Computed values

| compound | space group | theory | result |
|---|---|---|---|
| NaVTcS<sub>3</sub> | P-1, triclinic | r²SCAN shifted to the HSE06 gap | refractive index at long wavelengths 3.85; electronic permittivity 14.8; refractive index at 589 nm 2.83; birefringence at long wavelengths 1.974; birefringence at 589 nm 0.200; onset of direct absorption at 1 per μm 0.94 eV |
| Y2Ru2O7 | Fd-3m | r²SCAN shifted to the HSE06 gap | refractive index at long wavelengths 2.56; electronic permittivity 6.57; refractive index at 589 nm 2.88; onset of direct absorption at 1 per μm 1.86 eV; calculated onset above band gap 0.28 eV; onset of direct absorption at 10 per μm 2.04 eV |
| NaLiCl2 | P4/mmm | r²SCAN shifted to the HSE06 gap | refractive index at long wavelengths 1.63; electronic permittivity 2.67; refractive index at 589 nm 1.65; birefringence at long wavelengths 0.000; birefringence at 589 nm 0.000; Abbe number 50 |
| Ba3PbO4 | C2/m | r²SCAN shifted to the HSE06 gap+SOC | refractive index at long wavelengths 2.11; electronic permittivity 4.44; refractive index at 589 nm 2.19; birefringence at long wavelengths 0.036; birefringence at 589 nm 0.044; Abbe number 16 |